Simulation summary

| compound | space group | case | functional | remark | result |
|---|---|---|---|---|---|
| CrIr2Rh | I-4m2 | neutral Ir vacancy (site 1 of 2), 32-atom cell | r²SCAN | - | mean outward shift of the defect site's first shell of neighbours 0.007 Å; largest shift of a host atom 0.044 Å |
| strontium monogermanide | - | thin (001)-oriented layer, ~10 Å thick, outermost Sr replaced by Ca | GGA-PBEsol | - | density of states within about 0.2 eV of the Fermi level 0.424 states/eV per atom |
| Mg5 Rh6 V1(010) surface | Cmmm | 19.4 Å thick | r2SCAN+rVV10 | doubtful: it includes the strain energy of another functional's geometry | surface energy 1.76 J/m² |
| C1 Sc1 Se1 Y1(11-20) surface | R3m | 8.9 Å thick | r2SCAN+rVV10 | - | ionization potential 3.86 eV |
| Nb5Te4 | I4/m | - | HSEsol | - | density of states within about 0.4 eV of the Fermi level 0.437 states/eV per atom |
| aluminum tetraoxycarbide | Cmc2_1 | aluminum-site tantalum (site 3 of 3), site fraction 1/16 | HSE | - | calculated widest gap near the Fermi level 3.192 eV; calculated gap between filled and empty levels 1.595 eV |
| In2 Sb1 Se1 | P4/mmm | - | GGA-PBEsol | - | volume 25.8 Å³ per atom |
| MnRhCoZn | F-43m | (110) surface, 8.2 Å film | HSE | doubtful: it includes the strain energy of another functional's geometry | surface energy 1.33 J/m² |